First-principles data

Au transport along the coincidence interface of Rh(111) with SiO2(0001) (α-quartz, O-terminated), 13:4 supercell match, relative rotation 13.9°, with the strain (-1.5% and -1.5%) applied to SiO2 | PBEsol (remark: the same calculation in r2SCAN missed its lab check; an idealized interface) | migration energy of the Au–vacancy pair on Rh sites along [-101] 2.67 eV | migration energy of the Au–vacancy pair on Rh sites along [1-21] 2.67 eV | Au interstitial/interstitialcy migration energy, [-101] direction 2.34 eV | Au interstitial/interstitialcy migration energy, [1-21] direction 2.34 eV